Calculated properties

- Ba₆PtRu₂O₁₂Cl₂ [No. 164]: DFT (r2SCAN) root-mean-square displacement of Ba along one axis at 298 K 0.100 Å, root-mean-square displacement of Pt along one axis at 298 K 0.073 Å, root-mean-square displacement of Ru along one axis at 298 K 0.080 Å, root-mean-square displacement of O along one axis at 298 K 0.110 Å, root-mean-square displacement of Cl along one axis at 298 K 0.168 Å
- CsWF7 [Pa-3]: DFT (r2SCAN) root-mean-square displacement of Cs along one axis at 298 K 0.174 Å, root-mean-square displacement of W along one axis at 298 K 0.163 Å, root-mean-square displacement of F along one axis at 298 K 0.221 Å
- C₂H₁₀CdCl₄N₂ [No. 14]: r2SCAN+rVV10 root-mean-square displacement of N along one axis at 298 K 0.172 Å, root-mean-square displacement of H along one axis at 298 K 0.242 Å, root-mean-square displacement of Cd along one axis at 298 K 0.132 Å, root-mean-square displacement of C along one axis at 298 K 0.169 Å, root-mean-square displacement of Cl along one axis at 298 K 0.166 Å
- β-B₆O: DFT (r2SCAN) root-mean-square displacement of B along one axis at 298 K 0.054 Å, root-mean-square displacement of O along one axis at 298 K 0.055 Å